Calculated properties

crystal & symmetry & functional & remark & energy of mixing from LaAlO3 and ScAlO3 in the Pm-3m structure [meV/atom] \\
\hline
LaScAl2O6 & P4/mmm & GGA-PBEsol & - & 12.32 \\
La$_3$ScAl$_4$O$_{12}$ & Im-3m & MACE-MPA-0 (machine-learned potential) & doubtful: the cell and its end members may not have kept one structure & 8.516 \\